Simulation summary

Within DFT (r2SCAN), sodium lanthanum titanate in Cmmm is found to have a calculated density of 5.07 g cm⁻³, an energy relative to competing phases of -23 meV per atom and a cohesive energy of 6.48 eV/atom. Mg3 O10 P2 Sn1 in P2$_1$/c was studied in r2SCAN+rVV10, where its B$_0$ equals 112 GPa. NaLi3Mg4Sb4O16 in C2 was studied in DFT (r2SCAN), where its calculated density equals 4.52 g cm⁻³, its energy relative to competing phases equals 18 meV per atom and its cohesive energy equals 4.60 eV/atom. Within DFT (r2SCAN), a Be3 Cu2 Rh1(103) slab in P4/mmm is found to have a workfunction of 5.00 eV.